Calculated properties

With r²SCAN+SOC, we obtain for Cs2NaVI6 (P-3m1) (remark: doubtful: the run may have ended in a false, metastable or unconverged electronic or spin state) a calculated band gap of 0.00 eV.

With TM, we obtain for NbW2AlC2 (niobium tungsten aluminum carbide) (P63/mmc) (lattice fixed to that of ZrW2AlC2) a calculated band gap of 0.00 eV.

With GGA-PBEsol, we obtain for the Ni-Ag-Cu compound Ni2AgCu5 (Pmm2) a calculated band gap of 0.00 eV.

Calculations on Ba3Tb2O5Cl2 (I4/mmm) (+2.4% biaxial strain in the (110) plane, other dimensions held) with HSEsol (remark: doubtful: the k-points may have missed a band edge, or a crossing of bands) yield a calculated band gap of 3.57 eV.

Calculations on the Hf-Pb compound Hf5Pb (Cmmm) (lattice fixed to that of Nb5Pb) with HSEsol yield a calculated band gap of 0.00 eV.

With HISS+SOC, we obtain for V5NiSi2 (vanadium nickel silicide) (P-4m2) a calculated band gap of 0.00 eV.

Calculations on BaVO2H (P4/mmm) with HSE yield a calculated band gap of 2.36 eV.

Calculations on Ge3Si3N8 (R3) (+3% uniaxial deformation along [0001]) with HSE yield a calculated band gap of 4.42 eV.

Calculations on the Nb-Pb compound Nb5Pb (Cmmm) ((010) biaxial strain, ε∥ = +1%, ε⊥ = 0) with HSE yield a calculated band gap of 0.00 eV.

With B3LYP, we obtain for InSbF6 (C2/m) (-3% uniaxial deformation along [100]) a calculated band gap of 4.57 eV.

Calculations on post-perovskite Al2O3 (3 GPa) with HSE yield a calculated band gap of 6.68 eV. As measured, Al2O3 (phase not stated) at ambient pressure has a band gap of 8.8 eV (direct).

With optB86b-vdW, we obtain for La3YAu4Ge4 (lanthanum yttrium gold germanide) (C2/m) a calculated band gap of 0.00 eV.